First-principles data

Ac5 As3 Ba2 S4 (I4/mmm, No. 139)
functional: DFT (r2SCAN)
magnetization M: 0.00 μB per atom

Al1 Sc1 (Pbam, No. 55)
functional: DFT (r2SCAN)
magnetization M: 0.00 μB per atom

MgNiIr5CdB2 (P2/m)
functional: DFT (r2SCAN)
remark: the magnetic order is undecided
magnetization M: 0.10 μB per atom

Al2 Sb4 Sn1 Zn1 (I-4, No. 82)
functional: r²SCAN+rVV10
magnetization M: 0.00 μB per atom

RbAl3SnAs4 (P3m1)
functional: r²SCAN+rVV10
magnetization M: 0.00 μB per atom

Na2ZrCl6 (P42/mnm)
functional: r²SCAN+rVV10
magnetization M: 0.00 μB per atom

WMo2C3 (R32)
functional: DFT (r2SCAN)
magnetization M: 0.00 μB per atom

Al2 Cs1 Na1 S2 Te2 (C2/c, No. 15)
functional: r²SCAN+rVV10
magnetization M: 0.00 μB per atom

Fe2NiSi3 (Cmmm)
functional: DFT (r2SCAN)
magnetization M: 0.32 μB per atom

Cd4 N1 Ti2 (P-3m1, No. 164)
functional: DFT (r2SCAN)
magnetization M: 0.00 μB per atom

Ti5Pt2B8 (Pmmm)
functional: DFT (r2SCAN)
magnetization M: 0.00 μB per atom

Nb1 O28 Pa3 Si3 Th1 V4 (P1, No. 1)
functional: r²SCAN+U
magnetization M: 0.00 μB per atom

O1 Ra3 Sn1 (Pm-3m, No. 221)
functional: r²SCAN+rVV10
magnetization M: 0.00 μB per atom

Hf2 N23 Y19 (P4/mmm, No. 123)
functional: DFT (r2SCAN)
remark: the magnetic order is undecided
magnetization M: 0.02 μB per atom

Bi1 Ga1 S3 (Cm, No. 8)
functional: r²SCAN+rVV10
magnetization M: 0.00 μB per atom

N24 Re1 Ta3 W12 (P-31m, No. 162)
functional: DFT (r2SCAN)
magnetization M: 0.00 μB per atom